DFT results

amorphous In-Ga oxide (In:Ga = 1:5), Ga atom (bonded to 5 O; 2.77 Å from the defect) at interstitial H (charge +1; as a hydroxyl; nearest metals Ga at 2.5 Å, Ga at 2.6 Å, In at 2.8 Å, Ga at 2.8 Å and In at 2.9 Å); r2SCAN meta-GGA (remark: such values missed their lab check; a learned potential made the glass); quadrupole coupling C_Q of ⁷¹Ga 14.0 MHz; field-gradient asymmetry η 0.61
amorphous In-Ga mixed oxide with a molar In-to-Ga ratio of 1:1, Ga atom (with a share of the trapped electrons; neighbours O at 1.84, 1.92 and 1.96 Å; nearest metal In at 2.62 Å; 1.5 Å from the defect) at an O vacancy holding one H (charge -1; as H on metal; the missing O was bonded to 2 In and 1 Ga; nearest metals Ga at 1.5 Å, In at 1.8 Å, In at 2.3 Å, Ga at 3.0 Å and Ga at 3.3 Å); LAK on r2SCAN geometries (remark: such values missed their lab check; a learned potential made the glass; it may ionize in a larger cell; metals trap two of the electrons, and in HSE06 such forms are almost never as stable as charge +1); quadrupole coupling C_Q of ⁷¹Ga -20.9 MHz; field-gradient asymmetry η 0.20